Cmcm ScSi(001) on P2/c InNbO4(010) by r²SCAN+rVV10 => shortest interatomic distance across the interface 1.78 Å, interfacial dipole energy -0.20 eV
SrSn₂As₂(0001) [R3̄m] covered by Ag(111) [Fm3̄m] by r²SCAN+rVV10 => separation work 1.01 J m⁻², shortest interatomic distance across the interface 2.70 Å, contact potential difference Φ(Ag) − Φ(SrSn₂As₂) 0.81 eV
SrCaSn(100) [Pnma]/ZnWO₄(010) [P2/c] heterojunction by r²SCAN+rVV10 with HSE06 band edges => hole barrier from SrCaSn into ZnWO₄ 4.20 eV, electron barrier from ZnWO₄ into SrCaSn 0.47 eV
Al₅C₃N(0001) [P6₃/mmc] covered by HfMo₂(111) [Fd3̄m] by r²SCAN+rVV10 => shortest interatomic distance across the interface 2.35 Å, interfacial dipole energy 1.06 eV